Computed values

Q: What does r²SCAN give for orthorhombic Cu₂GeSe₃ in Imm2 (-1% biaxial strain parallel to (001))?
A: The cell length a is 3.946 Å, the lattice parameter b is 11.61 Å, the lattice parameter c is 5.608 Å, the D_calc is 5.643 g/cc, the avg. NN distance rNN is 2.380 Å and the shortest center-to-vertex distance in the Ge coordination polyhedron is 2.368 Å.
Measurements on Cu2GeSe3 (Imm2) find a = 5.589, c = 5.485 Å (298 K, on the paper's own axes). Measurements on unstrained Cu2GeSe3 (Imm2) find a density of 5.57 g/cm³.

Q: What does PET-OMAD-S (machine-learned potential) give for YScGa₄N₆ in Cm (+0.8% biaxial strain parallel to (100))?
A: The volume is 12.8 Å³ per atom.

Q: What does PET-OMAD-S (machine-learned potential) give for ZrGe₃Si₂N₈ in C2 (-1.5% biaxial strain parallel to (001))?
A: The total energy per atom referenced to zero strain is 5.491 meV per atom and the average in-plane stress (tensile positive) is -5.369 GPa.

Q: What does PBEsol give for In4GaAlP6 in Cm (-1.5% uniaxial strain along [100])?
A: The distance from P to its farthest first-shell neighbor is 2.530 Å and the mean strain normal to the load axis is 0.517 %.

Q: What does HSE03 give for In2AlAs3 in P3m1?
A: The theoretical band gap is 0.90 eV.

Task: estimate the MACE-MPA-0 (machine-learned potential) result for TiSi₂O₆ in C222 (+1.5% biaxial strain parallel to (001)).
Answer: total energy per atom referenced to zero strain 2.292 meV per atom and average in-plane stress (tensile positive) 1.543 GPa

Task: estimate the r²SCAN result for sphalerite-type CdTe (+2% biaxial strain parallel to (111)).
Answer: theoretical band gap 0.97 eV
In experiments on unstrained CdTe (cubic, F-43m), the band gap is 1.45 eV.

Q: What does LDA give for cubic ScPb₂TaO₆?
A: The theoretical band gap is 2.49 eV.

Task: estimate the r²SCAN result for a 2D slab of ZrSe₂.
Answer: formation energy per atom -1.56 eV atom⁻¹

Q: What does PBE+U give for Li₂CoTi₃O₈ in R3̄m?
A: The cell length a is 5.973 Å and the lattice parameter c is 14.70 Å.

Q: What does PBE give for KLaTi₂O₆ in Pmm2 (applied [001]–[010] shear of +3.6%) (remark: doubtful)?
A: The directionally averaged hole effective mass (harmonic mean) is 1.163 m_0.

Q: What does PBE give for Tb2Co14Ga3 in R3m?
A: The volume is 13.1 Å³ per atom.

Q: What does r²SCAN give for BaFe₂N₂O₈ in P1?
A: The net spin moment is 0.61 Bohr magnetons per atom.

Q: What does LDA give for SiO₂ in I4₁/amd (8 GPa) (remark: doubtful: it includes the strain energy of another functional's geometry)?
A: The H − H(Ibam) is -475.5 meV per atom.

Q: What does PBEsol give for alpha-Mg3Bi2 in P-3m1?
A: The volume is 27.5 Å³ per atom.

Task: estimate the SevenNet-l3i5 (machine-learned potential) result for InAlPSb in R3m (-1% biaxial strain parallel to (0001)).
Answer: total energy per atom referenced to zero strain 1.748 meV per atom and average in-plane stress (tensile positive) -0.989 GPa